{"compound": "cubic Cu (copper)", "space_group": "Fm-3m, no. 225", "system": "isolated 0.21 nm thick (111) slab, 1-atomic-layer slab", "method": "PBEsol on rescaled r2SCAN geometries", "remark": "not checked against measurements", "energy ΔE above the bulk crystalline phase (T = 0 K) [eV per atom]": 0.975, "excess energy per unit nominal surface area at 0 K [J/m²]": 1.42}
{"compound": "silicon nitride wet-etch step in which water, aided by NH3, cleaves the Si-N bond of the model cluster Si(NH2)2F-NHSiH3 in aqueous solution", "system": "3 added explicit waters, c(etchant) = 1 mol/L, along the associative path", "method": "ωB97M-V/SMD//B3LYP-D4", "remark": "this method missed its lab check", "reactant-complex free energy at 25 °C, referenced to the free reactants [kJ mol⁻¹]": 27.3, "Gibbs free energy of the first transition state (Si-O bond formation and H transfer) relative to the separated reactants at 25 °C [kJ mol⁻¹]": 48.6, "ΔG of the first intermediate (adduct) vs. separated reactants at 25 °C [kJ mol⁻¹]": 25.2, "ΔG(IM2) relative to isolated reactants (adduct, T = 25 °C) [kJ mol⁻¹]": -18.5, "Gibbs energy ΔG at 25 °C of the third intermediate (an adduct) referenced to infinitely separated reactants [kJ mol⁻¹]": 3.4, "ΔG‡ of TS4 (H transfer) measured from the separated reactants at 25 °C [kJ mol⁻¹]": 33.2}